## sapphire (aluminum oxide), H–Y complex (H_i–Y_Al), charge 0, spin 1/2, about C1 symmetry, nucleus: O with 3 Al at 1.87 to 1.94 Å, 1 H at 2.03 Å and 1 Y at 2.29 Å, 2.03 Å from the atom with the most spin
hybrid DFT (HSE06) results
remark: this charge is never the stable one
¹⁷O A_iso: -47.1 MHz
¹⁷O anisotropic HFCC A_aniso (A∥ = A_iso + 2A_aniso): -11.9 MHz
¹⁷O C_Q: 2.91 MHz
η: 0.74
spin density integrated over the atom's Voronoi cell: 0.065 electrons
s-orbital spin population in the atom's PAW sphere: 0.006 electrons